DFT results

Compound  Theory  Remark  Vacancy-mediated migration barrier of substitutional P on Cu sites, as an P–vacancy pair [eV]  Migration barrier of the P interstitial or interstitialcy [eV]
P diffusion in bulk fcc Cu  PBEsol  the same calculation in r2SCAN missed its lab check  0.63  0.64